the aqueous cleavage of the As-O bond of As(OH)2-OAs(OH)2 (a cluster model of the native oxide of a III-V compound of As) by HCl, 3 further explicit waters, etchant at 1 mol/L, its parts already together, direct path with no adduct; ωB97M-V/SMD//B3LYP-D4 (remark: this method missed its lab check); Gibbs free energy barrier at 25 °C (largest rise from the reactants or any preceding minimum) 52.2 kJ mol⁻¹; log10 of the Eyring rate constant per bond (s⁻¹) at 25 °C and 1 M preassociated etchant 3.6
F⁻ attack on a WO2(OH)-OWO2OH cluster representing WO3 with W–O bond rupture in aqueous medium, 3 further explicit waters, etchant at 1 mol/L, a path on which the metal first binds the new group; ωB97M-V/SMD//B3LYP-D4 (remark: this method missed its lab check; the metal has fewer neighbors than in many solids, so may react far more easily than its film; the metal may hold too few waters; ωB97M-V's barriers on metals are below measured ones; forms with a further bridge, which can be much lower, were left out); Gibbs free energy barrier at 25 °C (largest rise from the reactants or any preceding minimum) 38.9 kJ mol⁻¹; log10 of the reaction rate per bond in 1/s from the Eyring equation at 25 °C with 1 M etchant 6.0